At the MS0 level, Fe3Pt2Mn3 (space group #166) (under 4.5 GPa pressure) (remark: not the ground state; doubtful: the cells may be in different spin or electronic states, so their differences needn't come from the stated change) shows a density of states N(E) averaged over approximately E_F ± 0.2 eV of 0.515 states/eV per atom, a spin polarization ratio near the Fermi energy of 2.96 % and a largest on-site spin moment of 3.524 μ_B.
According to DFT-PBEsol, HP-clinoenstatite magnesium metasilicate (biaxial ε_∥ = -1%, (100) plane) has an electron effective mass m* of 0.41 m0.
At the DFT-PBEsol level, Al4Ni2Mn (space group #166) shows an atomic volume of 13 Å³ per atom.
At the PBEsol+DMFT level, TiNb2Pb3O9 (space group #164) shows a maximum dynamically screened moment of a d shell in the paramagnetic state of 0.201 μ_B, a maximum instantaneous local moment of a d shell of 1.472 μ_B and a quasiparticle mass enhancement factor m*/m_b of 1.232.
At the PET-MAD-S 1.6+D3(BJ) (machine-learned potential) level, In3AlP2Sb2 (space group Amm2) shows an energy relative to the ordered Cmm2 structure of 4.117 meV/atom.
At the SCAN0 level, tetragonal calcium titanate (space group #140) (uniaxial strain ε = -2.25% along [001]) shows a calculated energy band gap of 4.9 eV. Experimentally, unstrained CaTiO3 (Pnma) has a band gap of 3.6 eV (approximate).
At the hybrid DFT (HSE06) level, InAu2PdCu (space group #156) shows a density of states N(E) averaged over approximately E_F ± 0.4 eV of 0.291 states/eV per atom.
According to DFT-PBEsol, BiLa4As2Te (space group #10) has a lowest q = 0 optical phonon frequency ν_opt (minus sign if imaginary) of 62.35 1/cm.
According to hybrid DFT (HSE06), Fr2NiF6 (space group Fm-3m) (+0.75% biaxial strain in the (001) plane) has an atomic volume of 22 Å³ per atom.
According to SOGGA, BaKP (space group #216) has a G_VRH of 12.31 GPa, a VRH Young's modulus of 32.01 GPa, a C11 of 50.20 GPa, a C12 of 14.92 GPa and a C44 of 9.64 GPa.
At the r²SCAN+SOC level, PdIrLa (space group #74) (biaxial ε_∥ = +1.5%, (001) plane) shows a density of states N(E) averaged over approximately E_F ± 0.2 eV of 0.613 states/eV per atom.
At the DFT (LDA) level, Y6Mg2N (space group #225) shows a density of states N(E) averaged over approximately E_F ± 0.2 eV of 1.248 states/eV per atom.